Compound & Theory & Remark & Acceptor ionization energy [eV] \\
\hline
Cu2O, doped with 10^18 cm⁻³ Na, grown at 1100 °C with anion share 1 and 10^0 bar of hydrogen, annealed at 400 °C & VASP (PBEsol) & hydrogen from H2 or its compound with the anion, whichever gives it the lower chemical potential & 0.145 \\
c-GaN with 10^15 cm⁻³ of Be incorporated during growth (1000 °C, anion share 1, 10^0 bar hydrogen) and a subsequent anneal at 1000 °C & VASP (PBEsol with hybrid band edges) & hydrogen from H2 or its compound with the anion, whichever gives it the lower chemical potential & 0.127 \\